Task: estimate the optPBE-vdW result for a Nb-for-Zr substitution (next to 3 Ir and 4 P) in IrZr2P (P-1) (1 of 16 replaced).
Answer: mean density of states in a window of roughly ±0.4 eV centred on EF 0.679 states/eV per atom

Task: estimate the r2SCAN result for neutral H at an interstitial site in Al5InBa5 (P-6m2) (33-atom simulation cell).
Answer: mean density of states in a window of roughly ±0.4 eV centred on EF 0.555 states/eV per atom

Task: estimate the PBEsol result for a neutral Ru-on-Ni antisite (site 1 of 2) in Y4RuNi3 (P4/mmm) (32-atom cell).
Answer: mean density of states in a window of roughly ±0.4 eV centred on EF 0.561 states/eV per atom

Q: What does r²SCAN+SOC give for GaIrY (Pnma)?
A: The mean density of states in a window of roughly ±0.4 eV centred on EF is 0.571 states/eV per atom.

Q: What does PBEsol give for an As-for-Ge substitution (site 5 of 6) in Ge6C (C2/m) (1 of 24 replaced)?
A: The mean density of states in a window of roughly ±0.4 eV centred on EF is 0.113 states/eV per atom.

Task: estimate the LDA result for an In-for-Cu substitution in SnCu3 (P6_3/mmc) (1 of 18 replaced).
Answer: mean density of states in a window of roughly ±0.4 eV centred on EF 0.249 states/eV per atom

Task: estimate the r²SCAN+D3(BJ) result for the neutral Cu vacancy (site 5 of 6) in ordered Mg0.75Zn0.25Cu2 (Cm) (36-atom simulation cell).
Answer: mean density of states in a window of roughly ±0.4 eV centred on EF 0.348 states/eV per atom

Task: estimate the GAM result for Cu2PtNi5Fe4 (I4/mmm).
Answer: mean density of states in a window of roughly ±0.4 eV centred on EF 0.793 states/eV per atom, spin polarization near the Fermi level -62.33 % and largest atomic spin magnetic moment 2.878 μ_B

Task: estimate the PBEsol result for a neutral Y antisite on the Fe site in In5FeY (P4/mmm) (28-atom simulation cell).
Answer: mean density of states in a window of roughly ±0.4 eV centred on EF 0.497 states/eV per atom, spin polarization near the Fermi level -1.79 %, total magnetic moment per cell 2.034 μ_B and largest atomic spin magnetic moment 1.727 μ_B

Task: estimate the r²SCAN+SOC result for a neutral Ag-on-Y antisite in YScAgCu (P4mm) (32-atom cell).
Answer: mean density of states in a window of roughly ±0.4 eV centred on EF 0.700 states/eV per atom

Q: What does rev-vdW-DF2 give for AlCo2Si2 (P-3m1)?
A: The mean density of states in a window of roughly ±0.4 eV centred on EF is 0.330 states/eV per atom.

Q: What does HSE06 give for a Se-for-Al substitution in NiAs-type AlP (P6_3/mmc) (1 of 18 replaced)?
A: The mean density of states in a window of roughly ±0.4 eV centred on EF is 0.068 states/eV per atom.

Task: estimate the r2SCAN result for IrGe2 (C2/m) (remark: doubtful).
Answer: mean density of states in a window of roughly ±0.4 eV centred on EF 0.314 states/eV per atom

Task: estimate the TM result for RuNbP (Pnma).
Answer: mean density of states in a window of roughly ±0.4 eV centred on EF 0.417 states/eV per atom

Q: What does MVS give for a neutral Ge vacancy in LaZn2GaGe (P4/nmm) (40-atom cell)?
A: The mean density of states in a window of roughly ±0.4 eV centred on EF is 0.242 states/eV per atom.

Task: estimate the GFN1-xTB (tight binding) result for a Sc-for-In substitution in InTi3S6 (R-3) (1 of 4 replaced).
Answer: mean density of states in a window of roughly ±0.4 eV centred on EF 2.143 states/eV per atom

Task: estimate the r2SCAN result for an In-for-Al substitution (6-fold site) in Al3Cu2 (P-3m1) (1 of 18 replaced).
Answer: mean density of states in a window of roughly ±0.4 eV centred on EF 0.231 states/eV per atom

Task: estimate the HSE06 result for GaY4N3 (P6_3/mmc).
Answer: mean density of states in a window of roughly ±0.4 eV centred on EF 0.193 states/eV per atom

Q: What does PBEsol give for the neutral C vacancy (site 4 of 5) in MoZr2Hf2C5 (R3m) (30-atom simulation cell)?
A: The mean density of states in a window of roughly ±0.4 eV centred on EF is 0.249 states/eV per atom.

Task: estimate the r²SCAN+rVV10 result for LaYAgZn (F-43m).
Answer: mean density of states in a window of roughly ±0.4 eV centred on EF 0.895 states/eV per atom

Task: estimate the HSE06 result for ordered Ba2InTe1.5Se2.5 (P1).
Answer: mean density of states in a window of roughly ±0.4 eV centred on EF 0.051 states/eV per atom

Q: What does r2SCAN give for a neutral Fe antisite on the Co site (site 2 of 2) in Co3Fe4 (I4/mmm) (35-atom simulation cell)?
A: The mean density of states in a window of roughly ±0.4 eV centred on EF is 0.375 states/eV per atom, the spin polarization near the Fermi level is -30.47 %, the total magnetic moment per cell is 85.79 μ_B and the largest atomic spin magnetic moment is 3.080 μ_B.

Q: What does LDA give for a Bi-for-Sn substitution in Sn2La6NO (Fm-3m) (1 of 8 replaced)?
A: The mean density of states in a window of roughly ±0.4 eV centred on EF is 0.855 states/eV per atom.

Task: estimate the HLE17 result for neutral O at an interstitial site in NbTa5As3P3 (P3m1) (36-atom simulation cell).
Answer: mean density of states in a window of roughly ±0.4 eV centred on EF 0.255 states/eV per atom